Calculated properties

the reaction MoO2(acac)2* + O* → MoO2(acac)* + CH3C(O)2CHC(CH3)O* on Mo(111), acac: acetylacetonate by harmonic transition-state theory on optB88-vdW//rev-vdW-DF2 (remark: the same calculation in rev-vdW-DF2 missed its lab check on barriers; the saddle is only one stage's, and another may be higher; the barrier may be too low, as DFT didn't follow the whole path; DFT didn't follow the whole path) → lg(kf/s⁻¹) at 200 °C, site-normalised, unit coverages -1.6, lg(kf/s⁻¹) at 300 °C, site-normalised, unit coverages 0.9, lg(kf/s⁻¹) at 400 °C, site-normalised, unit coverages 2.6
hafnon (HfSiO₄), F-Y pair (FO–YHf), most stable geometry for each charge state by HSE06 (remark: not checked against measurements) → relaxation volume in charge state +1 with the Fermi level at the valence band maximum 9.9 Å^3, relaxation volume for q = +1, EF at the CBM 13.9 Å^3
Ni at the Σ13 (320)[001] STGB in fcc Cu, one solute per 0.69 nm² of GB, occupying the Cu site that is most compressed by r²SCAN (remark: this method missed its lab check) → energy change on moving the solute from a substitutional site in bulk Cu to the segregation site 0.08 eV
In-Zn-O in the amorphous phase (In:Zn at. ratio 1:3), Zn atom (bonded to 4 O; 2.08 Å from the defect) at an O vacancy with one H 3.5 Å away (charge -1; as H on metal; the missing O was bonded to 1 In and 3 Zn; the metals nearest to the vacant site are Zn at 1.5 Å, Zn at 2.0 Å, Zn at 2.1 Å, In at 2.1 Å and In at 3.5 Å) by r²SCAN (remark: not checked against measurements; a learned potential made the glass; it may ionize in a larger cell; metals trap two of the electrons, and in HSE06 such forms are almost never as stable as charge +1; without the cell's charged background, about 0.2 eV higher per unit of positive charge; with the core hole its sign may differ) → initial-state Zn 1s core-level binding energy shift relative to the Zn average in the defect-free film 0.40 eV, change in the atom's initial-state Zn 1s binding energy on introducing the defect 0.25 eV
surface reaction CH₃CH(CH₃)OH* → CH₃CH(CH₃)O* + H* over Ru(0001) at a chd coverage of 1.9 per nm², 1.59 nm² cell, chd: 1,3-cyclohexadiene by harmonic transition-state theory on optB88-vdW//rev-vdW-DF2 (remark: the same calculation in rev-vdW-DF2 missed its lab check on clean surfaces' barriers; may be too fast, as any rise to the separated fragments isn't counted) → log10 of the forward rate coefficient in s⁻¹ at 200 °C 8.6, log10 of the forward rate coefficient in s⁻¹ at 300 °C 9.3, log10 of the forward rate coefficient in s⁻¹ at 400 °C 9.8
an O vacancy with added 2 H near the interface of orthorhombic Hf0.5Zr0.5O2(100) on amorphous SiO2, 5.7 Å into the amorphous SiO2 from interface 1 by TASK (remark: one site in one model; a metastable level in HSE06; the same calculation in HSE06 missed its lab check) → (+1/0) charge transition level above the VBM of orthorhombic Hf₀.₅Zr₀.₅O₂ 0.10 eV
amorphous InGaZnO4 with 6.9 OH per nm², surface O atom (bonded to Zn and Ga, and to Ga of the adsorbate; 0.5 Å below the adsorbate-free surface's top heavy atom) beside intact adsorbed Ga(NMe2)3, coverage 0.86 per nm² by r²SCAN+rVV10 (remark: one small patch, and a learned potential made the glass; the surface is metastable, as it has a lower form; a bond of the surface opens) → d(O–Zn) 1.89 Å, d(O–Ga) 1.94 Å, O–Ga(ads) bond length 1.85 Å
third transition state in the aqueous cleavage of the Zr-N bond of Zr(OH)3-NHZr(OH)3 (a cluster model of the oxidised surface of a nitride of Zr) by HF2⁻, 3 further explicit waters, etchant at 1 mol/L, a path on which the metal first binds the new group; at this point: Zr-N breaks by B3LYP-D4/C-PCM → Zr–N(leaving group) distance 3.460 Å, magnitude of the imaginary vibrational frequency 70 1/cm